First-principles data

compound & symmetry & functional & excited-electron lifetime at 2 eV from one-shot GW [fs] & hot-electron inelastic mean free path at 2 eV calculated with G0W0 [nm] & hot-electron inelastic mean free path at 5 eV calculated with G0W0 [nm] & G0W0 quasiparticle lifetime of holes 2 eV below the Fermi level [fs] & inelastic mean free path (IMFP) of 2 eV holes from G₀W₀ [nm] \\
\hline
Nb3Mo2 & I4/mmm & G₀W₀@r²SCAN & 14.5 & 8.8 & 1.0 & 4.8 & 1.4 \\